DFT-r2SCAN run on AuCuO4Cl2, free-standing 2D crystal finished: ionisation energy = 7.13 eV
DFT-r2SCAN run on Sb2OS2, free-standing 2D crystal, uniaxial strain εyy = +4.8%, y in-plane and ⊥ shortest lattice vector finished: ionisation energy = 5.62 eV
DFT-HSE06 run on ordered ZrS1.25Se0.75, free-standing 2D crystal finished: ionisation energy = 6.44 eV
WC run on HfSSe, free-standing 2D crystal finished: ionisation energy = 5.82 eV
MS2 run on CrSBr, free-standing 2D crystal, uniaxial strain εyy = +1.2%, y in-plane and ⊥ shortest lattice vector finished: ionisation energy = 6.56 eV
DFT-PBEsol run on Sc2Se2Te, free-standing 2D crystal, ε_biax = +3.6% in plane finished: ionisation energy = 5.86 eV
DFT-PBEsol run on ordered W0.5Mo0.5S2, free-standing 2D crystal, in-plane uniaxial ε = +2%, ⊥ shortest lattice translation, other dimensions kept constant finished: ionisation energy = 5.88 eV
DFT-HSE06 run on HfO2, free-standing 2D crystal finished: ionisation energy = 9.03 eV
RPBE run on ordered Sb2Se0.5Te2.5, free-standing 2D crystal, ε_biax = +1% in plane finished: ionisation energy = 4.75 eV
DFT-PBE run on ordered GeS1.5Se0.5, free-standing 2D crystal, keeping the Sn2S3Se lattice (remark: doubtful) finished: ionisation energy = 6.47 eV
DFT-r2SCAN run on HfSnS4, free-standing 2D crystal finished: ionisation energy = 6.86 eV
optB86b-vdW run on In4TeSeS2, sheet (remark: doubtful) finished: ionisation energy = 6.01 eV
HSE06@PBE run on ordered In0.75Ga0.25Se, free-standing 2D crystal finished: ionisation energy = 6.37 eV
DFT-PBE run on PbBr2, free-standing 2D crystal finished: ionisation energy = 7.00 eV
DFT-PBE run on BiPSeTe2, free-standing 2D crystal finished: ionisation energy = 5.05 eV
DFT-PBE run on BiSb3S3Te3, free-standing 2D crystal (remark: doubtful) finished: ionisation energy = 4.99 eV
PBE+D3(BJ) run on BiSbTe3, free-standing 2D crystal, ε_biax = +3% in plane finished: ionisation energy = 5.28 eV
DFT-PBEsol run on MoSe2, sheet finished: ionisation energy = 5.36 eV
RPBE run on SnPt3S2Se6, free-standing 2D crystal, uniaxial Δa/a0 = +1.6% at fixed transverse dimensions, with a the shortest lattice vector finished: ionisation energy = 5.46 eV
DFT-HSE06 run on BiSb3Se2Te4, free-standing 2D crystal finished: ionisation energy = 5.42 eV
DFT (LDA) run on PtZrS4, sheet finished: ionisation energy = 6.20 eV
DFT-r2SCAN run on CsF, sheet finished: ionisation energy = 5.45 eV
DFT-PBEsol run on WTe2, free-standing 2D crystal finished: ionisation energy = 3.98 eV
PW91 run on CdCaCl4, free-standing 2D crystal finished: ionisation energy = 8.11 eV
DFT (LDA) run on MoS2, free-standing 2D crystal, uniaxial strain εyy = +0.8%, y in-plane and ⊥ shortest lattice vector finished: ionisation energy = 6.02 eV
PBEsol+U run on CuF2, free-standing 2D crystal, ε_biax = +2.4% in plane finished: ionisation energy = 8.73 eV
PBE+SOC run on GaSe, free-standing 2D crystal finished: ionisation energy = 5.80 eV
HSE06@PBE run on MoSSe, free-standing 2D crystal (remark: doubtful) finished: ionisation energy = 6.15 eV
HSEsol run on InSe, free-standing 2D crystal finished: ionisation energy = 6.58 eV
DFT-PBEsol run on W3S4Se2, free-standing 2D crystal, ε_biax = +2.4% in plane (remark: doubtful) finished: ionisation energy = 5.24 eV
HSE06@PBE run on BiSbSe3, free-standing 2D crystal finished: ionisation energy = 5.92 eV
DFT-PBEsol run on ordered GeS0.5Se0.5, free-standing 2D crystal, uniaxial strain of +1% parallel to the shortest primitive vector finished: ionisation energy = 4.43 eV